DFT results

* MgCd2Zn2O5 in I-4m2, +1.6% biaxial strain in the (001) plane, other dimensions held: HSE06 hybrid DFT computed lowest direct bandgap 1.904 eV, median of the optical transition energies 8.255 eV
* orthorhombic La2SbSe in Imma, no. 74: SevenNet-0 (machine-learned potential) volume 32.0 Å³/atom
* Sr6AgPt in R-3: DFT-LDA average DOS within approximately ±0.4 eV of the Fermi level 0.603 states/eV per atom
* cubic Cr2Ru in Fd-3m, no. 227, at 4.5 GPa: DFT (PBEsol) volume 11.7 Å³/atom
* monoclinic AgCu8 in C2/m, no. 12: MVS (remark: doubtful: the k-mesh, or the interpolation on it, may be too coarse) average DOS within approximately ±0.2 eV of the Fermi level 0.296 states/eV per atom
* CN in Pnnm, at 4 GPa: HSE12s volume 5.9 Å³/atom
* monoclinic AgInMgTe3 in Cm, no. 8: PET-MAD-S 1.6 (machine-learned potential) B_0 38 GPa
* tetragonal Au2InSb in P4/mmm, no. 123: DFT-LDA volume 22.0 Å³/atom
* rhombohedral Co9CuTiW in R3m, no. 160, +0.75% uniaxial strain along [1-100]: DFT (PBEsol) volume 11.1 Å³/atom
* orthorhombic AlFe2Sc2 in Immm, no. 71: r2SCAN meta-GGA crystallographic density D_x 4.477 g/cm³, mean distance to the closest neighbouring atom 2.548 Å, a-axis length 4.108 Å, b 5.144 Å, unit cell dimension c 8.025 Å, mean distance between the iron site and the 10 closest atoms 2.712 Å
* monoclinic Ag2SiTe3 in Cm, no. 8: DFT (PBEsol) mean distance between the silver site and the 4 closest atoms 2.716 Å
* Rb3NbCO8 in Cm: HSE06 hybrid DFT computed VBM–CBM gap 5.57 eV
* tetragonal F2Fe2O4Sr3 in I4/mmm, no. 139: HSEsol volume 13.6 Å³/atom
* tetragonal AlKSe2 in I-42d, no. 122, at 6 GPa: GW (G0W0@r²SCAN) computed VBM–CBM gap 4.51 eV
* monoclinic Al3Se2Te2 in C2/m, no. 12: r2SCAN meta-GGA average DOS within approximately ±0.2 eV of the Fermi level 0.214 states/eV per atom, Voigt–Reuss–Hill shear modulus 31.74 GPa, Hill-averaged Young's modulus 78.69 GPa, Poisson's ratio from the Hill-averaged bulk and shear moduli 0.239, polycrystalline longitudinal sound velocity 4.327 km/s, S-wave velocity of the polycrystalline material 2.532 km/s
* orthorhombic Nb5Pb in Cmmm, no. 65: PET-OMat-S (machine-learned potential) lowest zone-centre optic mode frequency (negative when imaginary) 79.86 cm⁻¹
* monoclinic Ni3Pd in C2/m, no. 12, no spin: DFT (PBEsol) volume 11.5 Å³/atom
* triclinic Sn2Te3 in P1, no. 1, +1% biaxial strain in the (001) plane, other dimensions held: r2SCAN meta-GGA energy difference ΔE with respect to the unstrained lattice 0.632 meV per atom, average in-plane stress (tensile positive) 0.301 GPa
* monoclinic AgO8P2Rh in C2/m, no. 12: PBEsol+DMFT largest local d moment surviving at long times in the paramagnet 0.038 μ_B, largest instantaneous d-shell magnetic moment 1.088 μ_B
* rhombohedral K2Li2P2Sr in R-3m, no. 166: DFT (PBEsol) computed VBM–CBM gap 0.00 eV
* orthorhombic ordered ZrSi0.5Ge0.5O4 in Pmma, no. 51: HSE06 hybrid DFT crystallographic density D_x 5.349 g/cm³, mean distance to the closest neighbouring atom 1.888 Å, a-axis length 6.416 Å, b 3.012 Å, unit cell dimension c 13.21 Å, mean distance between the zirconium site and the 6 closest atoms 2.073 Å
* tetragonal Cu4EuP3 in P4/mmm, no. 123: LDA+U computed VBM–CBM gap 0.00 eV
* triclinic HgTe3Zn2 in P1, no. 1, -2.4% uniaxial strain along [001]: DFT (PBEsol) energy difference ΔE with respect to the unstrained lattice 2.864 meV per atom, applied uniaxial stress (σ > 0 for tension) -1.420 GPa
* Mg2GeO4 in Imma: GW (G0W0@PBEsol) computed VBM–CBM gap 5.71 eV; vs expt.: Mg2GeO4 (spinel, Fd-3m): optical gap = 5.1 eV (film, spectroscopic ellipsometry)